crystal, space group, system, experiment, method, result
chalcopyrite AgAlS2, I-42d, -, refractive index 2.3 (chalcopyrite), "an independent-particle absorption spectrum (r2SCAN, shifted to HSE06's gap)", birefringence at 589 nm 0.064; refractive index at 589 nm 2.36; theoretical height of the onset of absorption above the band gap 0.19 eV
CaN2Zn2, "P-3m1, trigonal", -, -, "an independent-particle absorption spectrum (r2SCAN+rVV10, shifted to HSE06's gap)", birefringence at 589 nm 0.093; refractive index at 589 nm 2.76; theoretical height of the onset of absorption above the band gap 0.03 eV
Br4Rb2Se, "P4/mmm, tetragonal", -, -, "an independent-particle absorption spectrum (r2SCAN+rVV10, shifted to HSE06's gap)", birefringence at 589 nm 0.612; refractive index at 589 nm 2.06; theoretical height of the onset of absorption above the band gap 1.48 eV
BF4SbZn2, "P212121, orthorhombic", -, -, "an independent-particle absorption spectrum (r2SCAN+rVV10, shifted to HSE06's gap)", birefringence at 589 nm 0.167; refractive index at 589 nm 2.17; theoretical height of the onset of absorption above the band gap 0.19 eV
CsInF2, C2/c, -, -, "an independent-particle absorption spectrum (r2SCAN, shifted to HSE06's gap)", birefringence at 589 nm 0.230; refractive index at 589 nm 1.95; theoretical height of the onset of absorption above the band gap 0.19 eV
Br6Cd2Hg, "C2/m, monoclinic", -, -, "an independent-particle absorption spectrum (r2SCAN+rVV10, shifted to HSE06's gap)", birefringence at 589 nm 0.035; refractive index at 589 nm 2.14; theoretical height of the onset of absorption above the band gap 0.46 eV
S4Se2W3, "P-62m, hexagonal", -, -, "an independent-particle absorption spectrum (r2SCAN+rVV10, shifted to HSE06's gap)", birefringence at 589 nm 1.255; refractive index at 589 nm 3.68; theoretical height of the onset of absorption above the band gap 0.42 eV
AsKMoO6, "Fddd, orthorhombic", -, -, "an independent-particle absorption spectrum (r2SCAN, shifted to HSE06's gap)", birefringence at 589 nm 0.138; refractive index at 589 nm 1.86; theoretical height of the onset of absorption above the band gap 0.41 eV
Br6Cu6S10W5, "Cm, monoclinic", -, -, "an independent-particle absorption spectrum (r2SCAN+rVV10, shifted to HSE06's gap)", birefringence at 589 nm 0.503; refractive index at 589 nm 2.92; theoretical height of the onset of absorption above the band gap 0.48 eV
Cl3FGe2, "Cm, monoclinic", -, -, "an independent-particle absorption spectrum (r2SCAN+rVV10, shifted to HSE06's gap)", birefringence at 589 nm 2.150; refractive index at 589 nm 2.76; theoretical height of the onset of absorption above the band gap 0.23 eV
SnSe, Cmc21, -, SnSe (Pnma): refractive index 3.8 (at 589 nm), "an independent-particle absorption spectrum (r2SCAN+rVV10, shifted to HSE06's gap)", birefringence at 589 nm 0.175; refractive index at 589 nm 5.17; theoretical height of the onset of absorption above the band gap 0.16 eV
PRbZn, "P63/mmc, hexagonal", -, -, "an independent-particle absorption spectrum (r2SCAN+rVV10, shifted to HSE06's gap)", birefringence at 589 nm 0.970; refractive index at 589 nm 2.99; theoretical height of the onset of absorption above the band gap 0.07 eV
Cl3Ge2I, "Pm, monoclinic", -, -, "an independent-particle absorption spectrum (r2SCAN+rVV10, shifted to HSE06's gap)", birefringence at 589 nm 0.358; refractive index at 589 nm 2.36; theoretical height of the onset of absorption above the band gap 0.05 eV
F12Hg6OSb2, "P1, triclinic", -, -, "an independent-particle absorption spectrum (r2SCAN, shifted to HSE06's gap)", birefringence at 589 nm 0.307; refractive index at 589 nm 1.94; theoretical height of the onset of absorption above the band gap 0.15 eV
wurtzite InP, -, -, InP (F-43m): refractive index 3.41 (at 700 nm), "an independent-particle absorption spectrum (r2SCAN+rVV10, shifted to HSE06's gap)", birefringence at 589 nm 0.073; refractive index at 589 nm 3.32; theoretical height of the onset of absorption above the band gap 0.09 eV
BrSY, "Pmmn, orthorhombic", -, -, "an independent-particle absorption spectrum (r2SCAN, shifted to HSE06's gap)", birefringence at 589 nm 0.139; refractive index at 589 nm 2.12; theoretical height of the onset of absorption above the band gap 0.33 eV
KNaTe3, "Pmmn, orthorhombic", -, -, "an independent-particle absorption spectrum (r2SCAN+rVV10, shifted to HSE06's gap)", birefringence at 589 nm 3.947; refractive index at 589 nm 4.94; theoretical height of the onset of absorption above the band gap 0.75 eV
AsCa3Cl3, "Pm-3m, cubic", -, -, "an independent-particle absorption spectrum (r2SCAN, shifted to HSE06's gap)", birefringence at 589 nm 0.000; refractive index at 589 nm 2.16; theoretical height of the onset of absorption above the band gap 0.00 eV
Ga2InSe3, "Cmcm, orthorhombic", -, -, "an independent-particle absorption spectrum (r2SCAN+rVV10, shifted to HSE06's gap)", birefringence at 589 nm 0.003; refractive index at 589 nm 2.94; theoretical height of the onset of absorption above the band gap 0.20 eV
Br2ClK, "P4/mmm, tetragonal", -, -, "an independent-particle absorption spectrum (r2SCAN+rVV10, shifted to HSE06's gap)", birefringence at 589 nm 1.237; theoretical height of the onset of absorption above the band gap 0.77 eV
InSn2Br5, I4/mcm, -, -, "an independent-particle absorption spectrum (r2SCAN+rVV10, shifted to HSE06's gap)", birefringence at 589 nm 0.137; refractive index at 589 nm 2.65; theoretical height of the onset of absorption above the band gap 0.27 eV
O2Rb2Zn, "I4/mmm, tetragonal", -, -, "an independent-particle absorption spectrum (r2SCAN+rVV10, shifted to HSE06's gap)", birefringence at 589 nm 0.204; refractive index at 589 nm 1.74; theoretical height of the onset of absorption above the band gap 0.92 eV
Nb2O6Sn, "C2/c, monoclinic", -, -, "an independent-particle absorption spectrum (r2SCAN+rVV10, shifted to HSE06's gap)", birefringence at 589 nm 0.340; refractive index at 589 nm 2.65; theoretical height of the onset of absorption above the band gap 0.13 eV
CsSb3Te2, Cm, -, -, "an independent-particle absorption spectrum (r2SCAN+rVV10, shifted to HSE06's gap)", birefringence at 589 nm 2.303; refractive index at 589 nm 5.35; theoretical height of the onset of absorption above the band gap 0.27 eV
AsK2S3Tl, "P213, cubic", "gap: HSE06, wavelength: 589, thickness: 500", -, "an independent-particle absorption spectrum (r2SCAN+rVV10, shifted to HSE06's gap)", birefringence at 589 nm 0.000
O4Sn3, "Pccn, orthorhombic", -, -, "an independent-particle absorption spectrum (r2SCAN, shifted to HSE06's gap)", birefringence at 589 nm 0.109; refractive index at 589 nm 2.30; theoretical height of the onset of absorption above the band gap 0.63 eV
F7Tc, "Aea2, orthorhombic", -, -, "an independent-particle absorption spectrum (r2SCAN+rVV10, shifted to HSE06's gap)", birefringence at 589 nm 0.034; refractive index at 589 nm 1.95; theoretical height of the onset of absorption above the band gap 0.02 eV
P8S3, R3, -, -, "an independent-particle absorption spectrum (r2SCAN+rVV10, shifted to HSE06's gap)", birefringence at 589 nm 0.034; refractive index at 589 nm 2.66; theoretical height of the onset of absorption above the band gap 0.02 eV
B2S3, "P63/m, hexagonal", -, -, "an independent-particle absorption spectrum (r2SCAN+rVV10, shifted to HSE06's gap)", birefringence at 589 nm 0.767; refractive index at 589 nm 2.34; theoretical height of the onset of absorption above the band gap 0.14 eV
Cl2Ge2S, "Cmcm, orthorhombic", "gap: own, wavelength: 589, thickness: 500", -, r²SCAN, birefringence at 589 nm 1.278
CuK2P, "Cmcm, orthorhombic", "gap: own, wavelength: 589, thickness: 500", -, r2SCAN+rVV10, birefringence at 589 nm 1.424
Cl3RbSn, "Cmcm, orthorhombic", -, -, "an independent-particle absorption spectrum (r2SCAN+rVV10, shifted to HSE06's gap)", birefringence at 589 nm 0.190; refractive index at 589 nm 2.07; theoretical height of the onset of absorption above the band gap 0.27 eV